Simulation summary

thermal ALD of iridium films on the Ir(100) substrate by sequential exposures to [Ir(acac)3] and O2 (doses: 10 Pa for 2 s then 100 Pa for 10 s, with 5 s purges, acac: acetylacetonate) was studied in a mean-field microkinetic model on optB88-vdW//rev-vdW-DF2 (worse than guessing on published processes) (remark: this model missed its lab check; the model has no sink for the precursor's carbon, so any that stays limits growth; saturation is unsure, as dense layers rebuild the surface; self-limited growth), where its net Ir growth per cycle at 100 °C equals 0.97 atoms/nm², its net Ir growth per cycle at 200 °C equals 0.94 atoms/nm² and its net Ir growth per cycle at 300 °C equals 1.0 atoms/nm².